First-principles data

crystal	space group	case	functional	result
SiS2-type BeCl2	-	Se_Cl, on 1 of 20 sublattice sites	rVV10	energy of substitution 2.97 eV
MgTe3Zn2	Imm2, #44	v_Te^{0} (next to 2 Mg and 2 Zn), relative to the pure elements, supercell of 30 atoms	GGA-PBEsol	E_f 3.00 eV